Calculations on IrO8Ti3 (space group P-421m, no. 113) with r2SCAN+U yield a crystallographic density Dx of 6.07 g/cm^3 and an energy relative to competing phases of 62 meV per atom.
With DFT (r2SCAN), we obtain for Ba2SrMgTa2O9 (space group P3m1) a crystallographic density Dx of 7.36 g/cm^3, an energy relative to competing phases of 8 meV per atom and a cohesive energy (E_coh) of 6.58 eV per atom.
Calculations on AlCa15CdIn31O64 (space group R3m, no. 160) with DFT (r2SCAN) yield a crystallographic density Dx of 5.58 g/cm^3, an energy relative to competing phases of 26 meV per atom and a cohesive energy (E_coh) of 4.83 eV per atom.
With r2SCANh, we obtain for AsDyOZn (space group R-3m, no. 166) a crystallographic density Dx of 7.67 g/cm^3 and an energy relative to competing phases of 14 meV per atom.
Calculations on OYb (space group Fm-3m, no. 225) with DFT (r2SCAN) yield a crystallographic density Dx of 11.56 g/cm^3, an energy relative to competing phases of -152 meV per atom and a cohesive energy (E_coh) of 5.61 eV per atom.
Calculations on Li6Bi7Te14 (space group R-3) with r2SCAN+rVV10 yield a crystallographic density Dx of 6.75 g/cm^3, an energy relative to competing phases of 24 meV per atom, a cohesive energy (E_coh) of 2.86 eV per atom and a DOS at EF of 0.36 per eV per atom.
With r2SCAN+U+rVV10, we obtain for CuO6V2 (space group P-1, no. 2) a crystallographic density Dx of 4.26 g/cm^3 and an energy relative to competing phases of 44 meV per atom.
Calculations on Cd4Mg3S7 (space group P63, no. 173) with DFT (r2SCAN) yield a crystallographic density Dx of 3.68 g/cm^3, an energy relative to competing phases of 9 meV per atom and a cohesive energy (E_coh) of 3.31 eV per atom.
With DFT (r2SCAN), we obtain for CsCl-type DyMg a crystallographic density Dx of 5.71 g/cm^3 and a DOS at EF of 1.28 per eV per atom.
Calculations on GaNaTe2 (space group I-42d, no. 122) with DFT (r2SCAN) yield a crystallographic density Dx of 4.26 g/cm^3, an energy relative to competing phases of 5 meV per atom and a cohesive energy (E_coh) of 2.83 eV per atom.
Calculations on Cs2SnSe3 (space group C2/m) with r2SCAN+rVV10 yield a crystallographic density Dx of 4.37 g/cm^3, an energy relative to competing phases of -29 meV per atom and a cohesive energy (E_coh) of 3.28 eV per atom.
Calculations on HfK2O4 (space group C2/c, no. 15) with DFT (r2SCAN) yield a crystallographic density Dx of 4.61 g/cm^3 and a cohesive energy (E_coh) of 5.12 eV per atom.
With DFT (r2SCAN), we obtain for B4NbTi3 (space group Amm2, no. 38) a crystallographic density Dx of 5.38 g/cm^3, an energy relative to competing phases of 1 meV per atom, a cohesive energy (E_coh) of 6.52 eV per atom and a DOS at EF of 0.45 per eV per atom.
With r2SCAN+U+rVV10, we obtain for NiV2O6 (space group C2/m) a crystallographic density Dx of 4.44 g/cm^3 and an energy relative to competing phases of 11 meV per atom.
With DFT (r2SCAN), we obtain for MgMo3Se4 (space group P-1, no. 2) a crystallographic density Dx of 6.23 g/cm^3, an energy relative to competing phases of -2 meV per atom and a cohesive energy (E_coh) of 4.38 eV per atom.
Calculations on AsAuK2Mg (space group P63/mmc, no. 194) with DFT (r2SCAN) yield a crystallographic density Dx of 3.90 g/cm^3, an energy relative to competing phases of 122 meV per atom and a cohesive energy (E_coh) of 2.46 eV per atom.
With DFT (r2SCAN), we obtain for Al2BeO6Si (space group P-1, no. 2) a crystallographic density Dx of 3.63 g/cm^3, an energy relative to competing phases of 45 meV per atom and a cohesive energy (E_coh) of 6.39 eV per atom.
With DFT (r2SCAN), we obtain for AgIn3Mn3PdRh4 (space group I-4m2, no. 119) a crystallographic density Dx of 9.91 g/cm^3, an energy relative to competing phases of 16 meV per atom, a cohesive energy (E_coh) of 4.26 eV per atom and a DOS at EF of 0.21 per eV per atom.
With PBE0, we obtain for O12Re2Sc5 (space group C2/m, no. 12) a crystallographic density Dx of 6.10 g/cm^3.
With r2SCAN+U, we obtain for F48KV15 (space group P-1, no. 2) a crystallographic density Dx of 3.49 g/cm^3, an energy relative to competing phases of 21 meV per atom and a DOS at EF of 0.17 per eV per atom.
With r2SCAN+U, we obtain for CuGe7V8O32 (space group Cm) a crystallographic density Dx of 5.35 g/cm^3 and an energy relative to competing phases of 26 meV per atom.
Calculations on O6TaTi2 (space group P42/mnm, no. 136) with DFT (r2SCAN) yield a crystallographic density Dx of 6.26 g/cm^3, an energy relative to competing phases of -5 meV per atom, a cohesive energy (E_coh) of 7.03 eV per atom and a DOS at EF of 0.17 per eV per atom.
Calculations on Nb3Ir5 (space group I4/mmm) with BEEF-vdW yield a crystallographic density Dx of 16.45 g/cm^3, an energy relative to competing phases of 20 meV per atom and a DOS at EF of 0.50 per eV per atom.
Calculations on BaLi2O7Ta2 (space group I4/mmm, no. 139) with DFT (r2SCAN) yield a crystallographic density Dx of 7.19 g/cm^3, an energy relative to competing phases of 11 meV per atom and a cohesive energy (E_coh) of 6.44 eV per atom.
Calculations on ordered Hg0.5Cd0.5Te0.2S0.8 (space group Pmc21, no. 26) with r2SCAN+rVV10 yield a crystallographic density Dx of 6.41 g/cm^3, an energy relative to competing phases of 31 meV per atom and a cohesive energy (E_coh) of 2.47 eV per atom.
Calculations on Ag9MgRu10Sc10Zr5 (space group I4, no. 79) with DFT (r2SCAN) yield a crystallographic density Dx of 7.83 g/cm^3, an energy relative to competing phases of 18 meV per atom, a cohesive energy (E_coh) of 5.07 eV per atom and a DOS at EF of 0.31 per eV per atom.
With DFT (r2SCAN), we obtain for AlC4Cr8Ge2 (space group P-6m2, no. 187) a crystallographic density Dx of 6.04 g/cm^3, an energy relative to competing phases of 84 meV per atom, a cohesive energy (E_coh) of 4.63 eV per atom and a DOS at EF of 0.32 per eV per atom.
Calculations on BiInSn2 (space group Pmmn, no. 59) with r2SCAN+rVV10 yield a crystallographic density Dx of 8.28 g/cm^3, an energy relative to competing phases of 68 meV per atom, a cohesive energy (E_coh) of 2.98 eV per atom and a DOS at EF of 0.45 per eV per atom.
Calculations on cubic antiperovskite Sr3GeO (space group Pm-3m) with r2SCAN+rVV10 yield a crystallographic density Dx of 4.61 g/cm^3, an energy relative to competing phases of 13 meV per atom and a cohesive energy (E_coh) of 4.17 eV per atom.
With DFT (r2SCAN), we obtain for ordered Ge0.25Si0.75H (space group Pm, no. 6) a crystallographic density Dx of 1.90 g/cm^3 and a cohesive energy (E_coh) of 3.35 eV per atom.
With DFT (r2SCAN), we obtain for BaMg2As2 (space group I4/mmm) a crystallographic density Dx of 4.32 g/cm^3, an energy relative to competing phases of 33 meV per atom and a cohesive energy (E_coh) of 3.36 eV per atom.
With r2SCAN+rVV10, we obtain for CuP2 (space group P21/c, no. 14) a crystallographic density Dx of 4.39 g/cm^3, an energy relative to competing phases of -27 meV per atom and a cohesive energy (E_coh) of 3.91 eV per atom. In experiments on CuP2 (P21/c), the density is 4.2 g/cm³.